loss of one H atom from adsorbed HCOOH to the Ir(111) surface, leaving HCOO* and H*, at a chlorine precoverage of 7.8 atoms per nm², 1.03 nm² cell by harmonic transition-state theory on optB88-vdW//rev-vdW-DF2 (remark: the same calculation in rev-vdW-DF2 missed its lab check on clean surfaces' barriers; the search may have missed a lower arrangement of the layer) -> decadic logarithm of the forward rate coefficient in s⁻¹ at 200 °C 1.0, decadic logarithm of the forward rate coefficient in s⁻¹ at 300 °C 2.6, decadic logarithm of the forward rate coefficient in s⁻¹ at 400 °C 3.8, log10 of the reverse rate coefficient in s⁻¹ per surface site at 300 °C, for unit coverages of the reacting species 5.7, log10 of the unblocked reaction probability per gas-surface encounter at 300 °C (no blocking by the layer) -10.0
the reaction RhO(chd)* → RhO* + chd* on Rh(100), chd: 1,3-cyclohexadiene by harmonic transition-state theory on RPBE//rev-vdW-DF2 -> decadic logarithm of the forward rate coefficient in s⁻¹ at 200 °C 6.2, decadic logarithm of the forward rate coefficient in s⁻¹ at 300 °C 7.3, decadic logarithm of the forward rate coefficient in s⁻¹ at 400 °C 8.1, log10 of the reverse rate coefficient in s⁻¹ per surface site at 300 °C, for unit coverages of the reacting species 7.7